Calculated properties

At the PET-OMat-S (machine-learned potential) level, a neutral Se_Pb center (site 5 of 5) in Mg2Pb5S5Se2 (Cm) (supercell size: 42 atoms, reference: pure elements) shows a defect formation enthalpy ΔHf of 2.2 eV.

According to r2SCAN, an Al_Co center (site 2 of 3) in Ti6MoCo5 (C2/m) (substituted fraction x = 1/15) (remark: doubtful: the cells may be in different spin or electronic states, so their differences needn't come from the stated change) has a unit-cell edge length a of 4.277 Å, a lattice parameter b of 12.82 Å, a cell length c of 6.059 Å, a mean distance between the dopant and its 14 nearest neighbours of 2.816 Å and a volume change per atom of 4.161 %.

At the vdW-DF2 level, Hf2Ti5N7 (R-3m) shows a D(E) averaged from about 0.4 eV below to about 0.4 eV above EF of 0.414 states/eV per atom.

At the LDA level, ZrCu6Ga6 (Immm) (remark: doubtful: it includes the strain energy of another functional's geometry) shows a formation energy of -0.3 eV per atom.